r2SCAN meta-GGA predicts that BaSr3Ag4As2Sb2 [Cm] has a heat of formation of -0.9 eV/atom.
SevenNet-0 (machine-learned potential) predicts that La2 O6 U1 [P-3m1] has a heat of formation of -3.4 eV/atom.
GGA-PBEsol gives Ir1 Rh3 Ta12 [Fm-3] a heat of formation of -0.4 eV/atom.
HSE06 hybrid DFT gives Pd6AgGa2 [Fmmm] a heat of formation of -0.6 eV/atom.
rev-vdW-DF2 gives Ga3 In1 Se2 Te2 [Cm] a heat of formation of -0.4 eV/atom.
rVV10 gives a two-dimensional crystal of At1 Br1 Mg1 [C2/m] (1 layer) a heat of formation of -1.3 eV/atom.
SevenNet-0 (machine-learned potential) predicts that VPtB [Cmcm] has a heat of formation of -0.6 eV/atom.
r2SCAN meta-GGA gives Ge3 Si3 V2 W1 [C2] a heat of formation of -0.2 eV/atom.
r2SCAN meta-GGA predicts that Ba1 Bi1 Pt1 [P6₃/mmc] has a heat of formation of -0.9 eV/atom.
r2SCAN meta-GGA predicts that Ir5 Ta4 [I4/mmm] (remark: doubtful: the cell's symmetry or starting geometry may have kept it from a lower structure) has a heat of formation of -0.6 eV/atom.
HSE06 hybrid DFT gives Au3 In2 Ni2 Pd2 [Cm] a heat of formation of -0.2 eV/atom.
MACE-MPA-0 (machine-learned potential) gives Rb2TlBr3 [Immm] a heat of formation of -1.6 eV/atom.
RPA@r2SCAN predicts that Ge2 W1 [Cmcm] has a heat of formation of 0.3 eV/atom.
GGA-PBEsol gives Sc3Ru2Cu [P4/mmm] a heat of formation of -0.5 eV/atom.
r2SCAN meta-GGA predicts that Al1 Mo5 Nb6 [Immm] has a heat of formation of -0.2 eV/atom.
rVV10 gives a two-dimensional crystal of Ge2 S2 Se8 Sn3 [Cm] (1 layer) a heat of formation of -0.1 eV/atom.